Crystal & Case & Functional & Remark & ¹⁷O quadrupolar coupling constant C_Q [MHz] & EFG asymmetry parameter η \\
\hline
low-density a-InGaZnO4 model with ρ = 5.24 g·cm⁻³ & O atom (bonded to 2 In and 2 Zn; 3.02 Å from the defect) at an O vacancy (charge +2; the missing O was bonded to 1 Ga and 2 Zn; nearest metals Zn at 2.1 Å, Zn at 3.1 Å, Zn at 3.3 Å, Zn at 3.4 Å and In at 3.4 Å) & r²SCAN & such values missed their lab check; a learned potential made the glass; includes a lasting rearrangement of the glass; the sign means little, as η is near 1 & -2.43 & 0.99 \\